Calculated properties

crystal	space group	case	functional	result
(100) SrNiAs2 surface	Cmcm	thickness t = 8.7 Å	rMS-RPBEl	work function 3.36 eV
Ti6NbMoC4	R3m	Pb substituting for Ti (site 1 of 2), 1 in 12	vdW-DF2	density of states within about 0.4 eV of the Fermi level 0.721 states/eV per atom
ordered InAs0.8Sb0.2	Cm	V_As⁰ defect (site 1 of 2), 30-atom supercell	HSE06 hybrid DFT	calculated widest gap near the Fermi level 0.337 eV; calculated gap between filled and empty levels 0.000 eV
perovskite LaZrNO2	-	V_O⁰ defect, 40-atom supercell	HSE06 hybrid DFT	mean outward shift of the defect site's first shell of neighbours 0.033 Å; largest shift of a host atom 0.107 Å
InVSe2	P-6m2	(11-20) surface, 8.2 Å film	HISS	work function 5.02 eV
SnSiO4	F-43m	-	r2SCAN meta-GGA	energy of mixing from SiO2 and SnO2 in the Fd-3m structure 17.57 meV/atom
InBi	I4/m	(110) surface, 8.5 Å film	PET-OMAD-S (machine-learned potential)	surface energy 0.37 J/m²
Co2AlSi2	P-3m1	Ru_Al defect, substitution level 1/6	PBEsol+DMFT	largest lasting moment of a d shell in the paramagnet 0.943 μB; largest instantaneous moment of a d shell 1.709 μB